Formula & Symmetry & System & Theory & Remark & Shortest Ga–Sb bond in the Ga dislocation core [Å] & d$_{max}$(Ga–Sb) at the Ga core [Å] & Smallest Ga-Ga bond distance at the Ga core [Å] & Length of the most extended gallium–gallium bond at the gallium core [Å] \\
\hline
GaSb & F-43m & Frank partial of interstitial type, Burgers vector 1/3⟨111⟩, line along ⟨110⟩, fault plane (111), lowest core structure found, dipole array with cores 22 Å apart & r2SCAN meta-GGA & not checked against measurements; the cell has little or no gap, so it may not be converged & 2.57 & 2.86 & 2.52 & 2.63 \\